DFT results

Ni2Sc2Zr3 (C2/m) / r2SCAN / volume per atom: 20 Å3/atom
Al3Ti2Zn (P2/m) / HSE12s / electronic DOS in a window of about ±0.4 eV centered on the Fermi energy: 0.334 states/eV per atom
Cs3Hg2RbSn2 (Pm), neutral Vac(Sn) (site 1 of 2), 32-atom cell / HSE06 / calculated HOMO-LUMO energy gap ΔE_HL: 0.000 eV
CGaZr3 (Cmcm) / HSE06 / electronic DOS in a window of about ±0.4 eV centered on the Fermi energy: 0.485 states/eV per atom
Co2Mo2Ni3Si8 (R3m), As(Si) (site 6 of 8), 1 in 24 / r2SCAN / energy of substitution: 0.3 eV
ordered CdS0.8Se0.2 (I-4) / SOGGA (remark: doubtful: it includes the strain energy of another functional's geometry) / heat of formation: -0.6 eV/atom
MnTiF6 (Fm-3m), (001) surface, 11.9 Å film / r2SCAN+rVV10 / surface formation energy: 0.4 J/m2
MnAgIn2Se4 (I-42m) / r2SCAN / lattice parameter along the a axis: 6.246 Å / unit-cell parameter c: 11.66 Å
Ag4Mg5Pd, (101) film, about 13 Å thick ({510} on the underlying cubic axes) / vdW-DF2 / workfunction: 4.0 eV
GaMoNi14 (P4/mmm), neutral Vac(Ni) (site 2 of 5), 32-atom cell / r2SCAN / electronic DOS in a window of about ±0.4 eV centered on the Fermi energy: 0.940 states/eV per atom / electron spin polarization in an energy window around E_F: -56.24 % / total magnetization of the cell: 12.37 μ_B / largest atomic spin magnetic moment: 0.958 μ_B
AuPdSn2Sr (P4/nmm) / HSEsol / calculated band gap: 0.0 eV
In2MgO6V (R3), neutral Mg(In) (site 2 of 2), 40-atom cell, from the pure elements / BLYP (remark: doubtful: it includes the strain energy of another functional's geometry) / ΔE_f: -3.5 eV
AgCu2PSe4(100) surface (I-42m), 8.6 Å film / HSE06 / calculated band gap: 1.6 eV
LaNi2SnP, (100) film, about 11 Å thick (on the ordered crystal's own axes), with Y for the outermost La / r2SCAN / electronic DOS in a window of about ±0.2 eV centered on the Fermi energy: 0.666 states/eV per atom
AlCuNbNi(110) surface (F-43m), 10.6 Å film / HSE12 (remark: doubtful: it includes the strain energy of another functional's geometry) / surface formation energy: 2.0 J/m2
CoNi4 (C2/m) / PBEsol / heat of formation: 0.0 eV/atom